First-principles data

## BeMnSe₂ (space group P4̄m2, tetragonal)
LDA results
remark: doubtful: it includes the strain energy of another functional's geometry
energy of mixing from BeSe and MnSe in the F-43m structure: 24.56 meV/atom